At the rev-vdW-DF2 level, an ordered monolayer of the carboxylic acid C12H24O3 (R-COOH → RCOO* + ½ H2, R = 11-hydroxyundecyl) on adsorbate-free NiAl(110) (Γ = 4.33 molecules nm⁻², 1/cell) shows a no. of gauche bonds in tails of 0 per cell, an average number of bonds between adsorbate and surface, N_b of 2 per molecule and an average O–Al bond length (molecule–surface) of 1.90 angstrom.
According to ωB97M-V/SMD//B3LYP-D4, the second transition state in the aqueous oxidation of the Si-Ge bond of Si(GeH3)(OH)F-GeH3 (a cluster model of SiGe) by peracetic acid (3 further explicit waters, etchant at 1 mol/L, multistep oxidation; at this point: Ge-O forms, Si-Ge breaks and O-O breaks) has a Wiberg index of the scissile Si–Ge bond to the leaving group of 0.71, an IAO charge on the central Si atom of 1.29 e and a partial charge on the leaving germanium from intrinsic atomic orbital analysis of 0.18 e.
At the r2SCAN molecular dynamics level, the recoil ejection of HfF4 from the surface of fluorinated monoclinic HfO2(001), with 7.6 bridging F per nm², then modified (O replaced by 2 F: 0.9 per nm²) (kick along the outward normal to the group HfF4 as a whole with ligands that it shared with its neighbours, which has 3 Hf-O and 3 F-Hf bonds to the surface and whose Hf lies 1.70 Å below the highest atom, 1.06 nm² cell at 0 K, one trajectory after a recoil of 12.74 eV) (remark: may be off, as the trajectory didn't conserve energy well) shows a magnetisation integrated within the HfF₄ group's atomic spheres at t = 16.79 fs of 0.00 μB, a magnetisation integrated within the HfF₄ group's atomic spheres at t = 37.59 fs of 0.00 μB, a magnetisation integrated within the HfF₄ group's atomic spheres at t = 58.58 fs of 0.00 μB, a magnetisation integrated within the HfF₄ group's atomic spheres at t = 85.58 fs of 0.00 μB, a magnetisation integrated within the HfF₄ group's atomic spheres at t = 117.35 fs of 0.00 μB and a magnetisation integrated within the HfF₄ group's atomic spheres at t = 154.68 fs of 0.00 μB.
At the CCSD(T)//ωB97X-D3(BJ) level, the gas-phase dissociation Ge(OH)(Me-amd) → Ge(Me-amd) + OH (Me-amd: N,N'-dimethylacetamidinato) (remark: not checked against measurements) shows a bond dissociation energy D_0 of 4.18 eV.
According to PBEsol on r2SCAN+rVV10 geometries, a metal-ferroelectric-metal stack of (001)-oriented P4mm PbZr₀.₅Ti₀.₅O₃ and Pd(001) electrodes at zero bias (16 cation planes thick, ending in (Zr,Ti)O2 below and PbO above, ordered alloy, fcc Pd strained to fit the film, single domain) (remark: not checked against measurements; sensitive to the k-mesh; sensitive to spin; an interface reacted; such voltages were far off in lab checks, mostly with the wrong sign) has a V_bi at D = 0 (top electron barrier minus bottom) of 0.74 V.
At the DFT (r2SCAN) level, vacancy-mediated migration of Mo in OsAl (Pm3̄m, cubic) (occupying the Al lattice site, associated with a missing Al atom) (remark: this method missed its lab check) shows an extrinsic diffusion activation energy (fixed vacancy concentration) of 5.15 eV.
According to hybrid DFT (HSE06), gallium vacancy near the heterointerface of pseudomorphic Al₀.₅Ga₀.₅N grown on GaN(0001) (6.2 Å into GaN from interface 1, Ga-face (0001) GaN against Al₀.₅Ga₀.₅N, site bonded to 4 N, E_F at the GaN VBM, μ_Ga from α-Ga) (remark: one site in one model; a hybrid's energy for a metal is a doubtful reference; not checked against measurements) has a formation energy, charge state 0 of 7.85 eV, a formation energy, charge state -1 of 9.24 eV, a formation energy, charge state -2 of 11.06 eV and a formation energy, charge state -3 of 13.29 eV.
At the DFT (r2SCAN) level, the complex formed by interstitial F and a Ga vacancy in wurtzite GaN (μ_tot(q = +1) = 1 μB, μ_tot(q = 0) = 2 μB) (remark: the spin is unsure; may be a broken-symmetry spin state; the same atoms are lower as another defect; this method missed its lab check) shows a (+/0) charge transition level above the VBM of 0.49 eV and a (+/0) charge transition level below the CBM of 1.87 eV.
At the DFT (r2SCAN) level, Re incorporated on the Ga sublattice in β-Ga₂O₃ (charge state +4, at the Ga site coordinated by 4 O at 1.84–1.87 Å) (remark: such values missed their lab check, which had only other elements) shows a mean initial-state Ga 2p binding energy shift of 2 atoms at 3.0 Å from the defect centre, relative to the pristine crystal of 1.58 eV, an initial-state Ga 2p BE shift vs. pristine bulk (one atom at 3.3 Å from the defect center, lower-valued of 2 distinct environments there) of 1.22 eV, an average initial-state Ga 2p core-level shift (CLS, binding-energy scale) from pristine bulk for 2 atoms in the shell 3.3 Å from the defect center, higher in value of the shell's 2 environments of 1.55 eV and a Ga 2p binding energy shift relative to defect-free bulk in the initial-state approximation (single atom 3.7 Å from the defect centre) of 1.49 eV.
According to DD-PBE0 on HSE06 geometries, the complex formed by an As vacancy and Zn incorporated on the Ga sublattice in cubic GaAs (charge -1, spin 1/2, about Cs symmetry, nucleus: Ga with 3 As at 2.49 Å, with the most spin) (remark: this charge is never the stable one) has a spin density integrated over the atom's Voronoi cell of 0.365 electrons.
At the r2SCAN ΔSCF on r2SCAN+rVV10 geometries level, a Si atom (in Cl5Si2; bonded to 2 Cl and Si, and to O of the surface) of the adsorbed product of the step O-H* + Si2Cl6 → O-Si(SiCl3)Cl2* + HCl (SiCl3 = trichlorosilyl) on OH/H-terminated Si₀.₅Ge₀.₅(100) (OH on Si and H on Ge of each dimer, alternating sides along the row) (areal coverage of 0.82 per square nanometer) (remark: not checked against measurements; one random arrangement of the alloy; the product may have lower forms) shows a Si 2p3/2 binding energy minus that of Si bonded to 3 Cl and Si in gaseous Si₂Cl₆ of -1.86 eV, a ΔBE_initial-state(Si 2p3/2) vs. Si bonded to 3 Cl and Si in Si₂Cl₆(g) of -0.69 eV and a final-state contribution to the Si 2p3/2 core-level shift relative to Si bonded to 3 Cl and Si in gas-phase Si₂Cl₆ of -1.17 eV.
According to PBEsol on HSE06 geometries, C on Al's site next to La on Al's site in α-Al2O3 (R-3c) (charge -2, spin 1/2, about C1 symmetry, nucleus: O with 1 C at 1.43 Å and 3 Al at 1.89 to 2.07 Å, 1.43 Å from the atom with the most spin) has an isotropic hyperfine interaction with the oxygen-17 nucleus of -7.10 MHz, a ¹⁷O dipolar hyperfine coupling T (A∥ = a_iso + 2T) of -9.76 MHz, a ¹⁷O C_Q of -5.99 MHz and a spin density integrated over the atom's Voronoi cell of 0.058 electrons.